Calculated properties

[GW (G0W0@HSE06)] K4Na2SbBi (space group P-6m2), -1.2% uniaxial strain along [1-100]: theoretical band gap = 0.89 eV
[r2SCAN meta-GGA] AlLaSe3 (space group R-3c): theoretical band gap = 0.98 eV
[SCAN] MgLa2O4 (space group Cmce): theoretical band gap = 3.69 eV
[HSE06 hybrid DFT] silicon carbide (SiC) (space group P3m1), +2% isotropic strain within the (11-20) plane: theoretical band gap = 2.43 eV; vs measured: unstrained SiC (phase not stated): band gap = 3.0 eV (indirect, at low temperature)
[HSE06 hybrid DFT] ordered Ba0.5Ca0.5Cu4As2 (space group C2/m), in the BaCaCu8P4 lattice: theoretical band gap = 0.00 eV
[HSE06 hybrid DFT] Co3Ge3NiSiTi2 (space group P1): theoretical band gap = 0.00 eV
[r2SCAN+D3(BJ)] β-lead(II) oxide: theoretical band gap = 2.45 eV; vs measured: band gap = 2.8 eV (massicot)
[OFR2] AlCoMnPt (space group F-43m), +1% isotropic strain within the (110) plane: theoretical band gap = 0.00 eV
[DFT (PBEsol)] indium monofluoride (InF) (space group Fm-3m): theoretical band gap = 0.66 eV
[SCAN] FeLiMgO3 (space group Imm2), uniaxial [001] strain of +0.75%: theoretical band gap = 1.42 eV
[AM05] O9Pb3SnTiZr (space group Cm), -1.5% isotropic strain within the (010) plane: theoretical band gap = 2.52 eV
[DD-RSH-CAM] RhC6N6H3 (space group P-31m), on the lattice of CoC6N6H3: theoretical band gap = 9.81 eV
[PBEsol+DMFT] Gd2Mn2O7 (space group C2/m), in the Gd2Ti2O7 lattice (remark: 4f levels left out): theoretical band gap = 0.00 eV
[HSE06 hybrid DFT] PtS8Sn2Ti (space group Cm): theoretical band gap = 0.55 eV
[GW (G0W0@HSE06)] MgSSe2Zn2 (space group P3m1): theoretical band gap = 1.09 eV
[DFT (PBEsol)] CoPtRu5Ta5 (space group Imm2), +2.25% [010]/[001] shear strain: theoretical band gap = 0.00 eV